DFT results

crystal	theory	remark	result
single F atom on free-standing single-layer 1H-MoS$_{2}$ with a monovacancy in the upper S plane	transition-state theory on RPBE-D3(0) on r²SCAN+rVV10 geometries	not checked against measurements; bonds of the sheet break open; the atom probably desorbs more easily than it passes; rough, by a factor of ten or more; no tunnelling	log10 of the escape rate through the sheet in s⁻¹ from where it lands coming from above, T = 25 °C -85.8; log10 of the escape rate through the sheet in s⁻¹ from where it lands coming from above, T = 400 °C -30.9
lone O atom on free-standing graphene with a 90°-rotated C-C bond (Stone-Wales defect)	transition-state theory on HSE06-D3(BJ) on r²SCAN+rVV10 geometries	not checked against measurements; bonds of the sheet break open; only between two bound sites, not for getting free; rough, by a factor of ten or more; no tunnelling	lg(k$_{cross}$/s⁻¹) for the barrier through the sheet (from the landing site, 25 °C) -25.1; lg(k$_{cross}$/s⁻¹) for the barrier through the sheet (from the landing site, 400 °C) -3.9
one HF molecule on free-standing pristine monolayer InSe	transition-state theory on RPBE-D3(0) on r²SCAN+rVV10 geometries	not checked against measurements; bonds of the sheet break open; the molecule splits and forms again on the way; rough, by a factor of ten or more; no tunnelling	log10 of the number of permeation-barrier crossings per pore per second from feed gas at 1 bar and 25 °C -22.6; log10 of the number of permeation-barrier crossings per pore per second from feed gas at 1 bar and 400 °C -7.2
one Ne atom on suspended 1H-MoS$_{2}$ monolayer with a closest-spaced top–bottom pair of S vacancies	transition-state theory on HSE06-D3(BJ) on r²SCAN+rVV10 geometries	not checked against measurements; bonds of the sheet break open; assumes that the spin changes freely; rough, by a factor of ten or more; no tunnelling	log10 of the number of permeation-barrier crossings per pore per second from feed gas at 1 bar and 25 °C -87.0; log10 of the number of permeation-barrier crossings per pore per second from feed gas at 1 bar and 400 °C -35.1
one Br atom on free-standing graphene with a four-atom hole (one C and its three neighbours)	transition-state theory on HSE06-D3(BJ) on r²SCAN+rVV10 geometries	not checked against measurements; bonds of the sheet break open; rough, by a factor of ten or more; no tunnelling	lg(k$_{cross}$/s⁻¹) for the barrier through the sheet (from the landing site, 25 °C) -0.6; lg(k$_{cross}$/s⁻¹) for the barrier through the sheet (from the landing site, 400 °C) 6.2
one H atom on free-standing monolayer h-BN with a single B vacancy whose 3 rim atoms are replaced by O	transition-state theory on rev-vdW-DF2 on r²SCAN+rVV10 geometries	not checked against measurements; the atom probably desorbs more easily than it passes; rough, by a factor of ten or more; no tunnelling	lg(k$_{cross}$/s⁻¹) for the barrier through the sheet (from the landing site, 25 °C) -5.9; lg(k$_{cross}$/s⁻¹) for the barrier through the sheet (from the landing site, 400 °C) 3.5